DFT results

Within HISS, a vacant O site with NH introduced, near the interface of amorphous SiO2 on amorphous InGaZnO4 (in the amorphous InGaZnO4, 1.3 Å away from interface 1) (remark: one site in one model; shallow levels aren't counted; the passivant doesn't stay bonded at the defect; the defect moves or rebonds away from this site; a more oxidized form may be more stable) is found to have a stable charge with the Fermi level at the VBM of amorphous InGaZnO4 of 6 e.
interstitial O near the a-HfO2/a-InGaZnO4 interface (located 1.1 Å from interface 1 within a-InGaZnO4, at q = +2 bonded to 1 Hf + 1 O + 1 Zn, at q = -2 bonded to 2 In + 1 Zn) was studied in HISS (remark: one site in one model; shallow levels aren't counted; includes a wider rearrangement of the stack; the defect moves or rebonds away from this site), where its stable charge with the Fermi level at the VBM of amorphous InGaZnO4 equals 2 e and its stable charge with the Fermi level at the CBM of amorphous InGaZnO4 equals -2 e.